Simulation summary

Ge2SbS3 (#2), neutral S vacancy (next to 1 Ge and 2 Sb), 36 atoms per supercell / rVV10 / mean density of states in a window of roughly ±0.4 eV centred on E_F: 0.248 states/eV per atom
CsLiMgS2 (#12), neutral Mg vacancy, 30 atoms per supercell / DFT-PBEsol / total spin moment m_s of the cell: 2 μ_B / maximum atom-resolved spin moment: 0.329 μ_B
Ga4NP2Sb (#156) / MACE-MPA-0 (machine-learned potential) (remark: without LO-TO splitting) / highest phonon wavenumber at q = 0 (without LO–TO splitting): 484 cm-1
In6P2As3Sb (#115), neutral Sb antisite on the As site (site 2 of 2), vs. pure elements, 24 atoms/cell / DFT (LDA) (remark: doubtful: it includes the strain energy of another functional's geometry) / ΔE_f: 0.25 eV
Pd3Ag7 (#2), Cd dopant on an Ag site (site 3 of 4), substituted fraction x = 1/21 / DFT-PBEsol / mean density of states in a window of roughly ±0.4 eV centred on E_F: 0.310 states/eV per atom
scheelite-type calcium molybdate(0 0 1) (#88), 5.7-Å-thick slab / DFT-PBEsol / electron affinity (EA): 3.69 eV
Au5Ag6Zn (#71) / BEEF-vdW / mean density of states in a window of roughly ±0.4 eV centred on E_F: 0.268 states/eV per atom
Hf6PdAs2 (#157), Ta dopant on a Hf site (4-fold site), substituted fraction x = 1/18 / DFT-r2SCAN / lattice parameter a: 7.455 angstrom / cell parameter along the c axis: 3.597 angstrom / average bond length at the dopant site (4 nearest neighbors): 2.716 angstrom / volume change per atom: -0.695 %
Ba2Mg6In (C2/m), (100) surface, 21.2 Å film / HISS / electron work function: 2.59 eV
In2Ga4As5Sb (#5), Ge dopant on an As site (site 1 of 3), substituted fraction x = 1/10 / DFT (LDA) (remark: doubtful: it includes the strain energy of another functional's geometry) / substitution energy: 1.01 eV
CsCdTlCl6 (#149), neutral Cl vacancy, 27 atoms per supercell / DD-r²SCANH (remark: doubtful) / theoretical largest eigenvalue gap in the neighborhood of the Fermi level: 2.723 eV
La3PdPt3Ga4 (#44) / DFT-PBEsol / crystallographic density D_x: 10.12 g/cm3 / average nearest-neighbor distance ⟨d_NN⟩: 2.699 angstrom / lattice parameter a: 4.032 angstrom / lattice parameter b: 4.385 angstrom / cell parameter along the c axis: 25.77 angstrom / average distance from Pd to its 3 nearest neighbors: 2.513 angstrom